PdGaF6 (P-1) by HSE06 => computed bandgap energy 2.75 eV
MnSn$_{2}$F$_{6}$ (C2/c, no. 15) by r2SCAN+U+rVV10 => computed bandgap energy 3.60 eV